Computed values

Calculations on ordered Ge₀.₇₅Sn₀.₂₅ (space group P2₁/m) ((001) in-plane biaxial strain of +1.6%, no out-of-plane cell relaxation) with r2SCAN yield a calculated energy gap of 0.0 eV. With PBE, we obtain for GaBAsSb (space group P3m1) a single-crystal elastic constant C44 of -13.20 GPa. Calculations on Ni₂CoFe₃B₆ (space group Amm2) with MACE-MPA-0 (machine-learned potential) yield a minimum optical phonon frequency ω_min at the Γ point (imaginary modes negative) of 145.4 1/cm. With PBE, we obtain for MnPtNiGa (space group F-43m) a density of states within about 0.2 eV of the Fermi energy of 0.624 states/eV per atom, an average electron speed at the Fermi level of 4.788 10⁵ m/s, a spin polarisation near the Fermi level of -30.30 % and a highest spin magnetic moment among all atomic sites of 3.605 μ_B. Calculations on ordered Ge₀.₅Si₀.₅O₂ (space group P2₁/c) with PBE yield a V/N of 9 Å³/atom. With PBE, we obtain for ordered MnSi₀.₂₅Ge₀.₇₅ (space group R3) (-1.5% isotropic strain within the (112̄0) plane) a total magnetic moment per atom of 0.9 μ_B/atom. With MACE-MPA-0 (machine-learned potential), we obtain for SnTiPb₂O₆ (space group Pmm2) ((100) in-plane biaxial strain of +1.5%, no out-of-plane cell relaxation) a strain-induced change in total energy of 4.129 meV per atom and a mean in-plane stress (negative in compression) of 3.068 GPa. With PBEsol, we obtain for ordered Hf₀.₂₅Zr₀.₇₅O₂ (space group P4̄m2) (-0.8% isotropic strain within the (110) plane) a strain-induced change in total energy of 2.080 meV per atom and a mean in-plane stress (negative in compression) of -3.579 GPa.